Computed values

r2SCAN+rVV10 gives LaBi2O4I (P4/mmm) a dn_avg/dP of 9.77 10⁻³ per GPa, a maximum stress-optic coefficient of 22.67 per TPa, a maximum acousto-optic figure of merit M_2 for longitudinal waves of 27.03 10⁻¹⁵ s³/kg and a max. Brillouin FOM (n⁷p²/ρv) of 696 10⁻⁹ m² s/kg.

r2SCAN+rVV10 predicts that Rb2TiOCl4 (P4mm) has a maximum electromechanical coupling coefficient k_t² of 21.5 %, a piezoelectric charge coefficient d_33 along the direction of its maximum of 23.8 pC/N, a highest longitudinal piezoelectric stress constant of 0.62 C/m², a largest transverse piezoelectric stress coefficient e31,f of a film clamped in plane of 0.24 C/m², a piezoelectric voltage coefficient g_33 along the direction of its maximum of 436.1 mV m/N and a max. harvester FoM e31,f²/ε of 1.2 GPa.

r²SCAN predicts that orthorhombic LiV₃N₄ (#65) has a compression modulus of 238 GPa.

derived from G0W0@r2SCAN gives SnO (P21/c) (start: r²SCAN) a theoretical absolute difference between the G0W0 band gap and 2.3 eV of 0.00 eV.

r²SCAN predicts that K3Ta3V2O14 (P31m) has a total magnetic moment per atom of 0.0 μB per atom.

isotropic Eliashberg theory in PBEsol gives orthorhombic TiMo₂B₄ (#71) an isotropic Eliashberg T_c of 0.8 K.

r2SCAN+rVV10, for one domain at 0 K predicts that orthorhombic Ba₃HBr₅ (#38) has a magnitude of d_33 along [001] of 12.0 pC/N.

HSE predicts that cubic Cs₂BiGaBr₆ (#225) has a theoretical smallest valence-to-conduction band separation at the same k-point of 0.89 eV.

a relaxation time of 10 fs in r2SCAN with spin-orbit coupling predicts that cubic Li₃TlTiSe₄ (#215) (temperature: 600, doping: 21) has a doping-optimized n-type power factor at 600 K for a 10 fs scattering time of 23.2 μW/(cm K²) and a p-type PF_max (600 K, τ = 10 fs) of 29.2 μW/(cm K²).

r²SCAN gives tetragonal YRu₂Si₂ (#139) an Allen-Dynes logarithmic average frequency ω_ln calculated with the r2SCAN functional of 21.3 meV and a λ⟨ω²⟩ (r2SCAN) of 213 meV².

r²SCAN predicts that trigonal LiMnSe₂ (#156) has a transport spin polarisation P_t of 100 %, a smallest unscreened plasma frequency for any polarisation direction of 1.63 eV, a highest Drude plasma frequency along any direction of 2.80 eV, a product of bulk resistivity and electron mean free path of 28.3 10⁻¹⁶ Ω m², a best-axis ρλ product of 22.3 10⁻¹⁶ Ω m² and a resistivity × electron MFP, worst axis of 62.7 10⁻¹⁶ Ω m².

r²SCAN predicts that cubic Th₃AlH (#221) has a mean atomic volume of 24 A^3/atom.

r2SCAN+rVV10 gives Tl2Te3Br (Cmcm) an energy width ΔE of the transparent range above the lowest plasmon resonance of 0.00 eV, a width of the photon-energy range with indefinite permittivity of 2.40 eV, a chroma √(a*² + b*²) of 26, a lightness in CIE L*a*b* colour space of 85, a color coordinate a* of -7 and a yellowness (b*) of 25.

r²SCAN predicts that rhombohedral Na₂CdZnF₆ (#146) has a theoretical E_gap of 4.7 eV.

r²SCAN predicts that rhombohedral CsVNF₃ (#160) has a total magnetic moment per atom of 0.0 μB per atom.

r²SCAN predicts that tetragonal TiTcH (#123) has a mean atomic volume of 11 A^3/atom.

r²SCAN gives monoclinic KNbSiO₅ (#8) a mean atomic volume of 14 A^3/atom.

r²SCAN predicts that monoclinic Na₄Ti₁₁O₂₄ (#12) has a mean atomic volume of 12 A^3/atom.

GGA-PBE predicts that tetragonal YbMgGaH (#129) has a calculated density of 6.34 g/cm^3, an energy relative to competing phases of 58 meV per atom, an E_coh of 2.39 eV/atom and a density of states at the Fermi energy of 0.64 per eV per atom.

GGA-PBEsol predicts that hexagonal Hf₃HgB₄ (#187) has a 300 K nanowire resistivity for a square cross section 8 nm on a side of 17.0 μΩ·cm.

GGA-PBEsol gives Pr2ScRhO6 (P21/c) a calculated density of 7.02 g/cm^3.

PBEsol, of the electrons alone, at long wavelengths gives triclinic Th₂Si(P₂O₇)₃ (#2) a refractive index n of 1.669 and an optical birefringence of 0.059.

anisotropic Eliashberg theory in PBEsol predicts that tetragonal Ba₂Cd (#139) has an anisotropic Eliashberg T_c of 0.3 K.

r²SCAN predicts that rhombohedral BiCuO₃ (#161) has a mean atomic volume of 12 A^3/atom.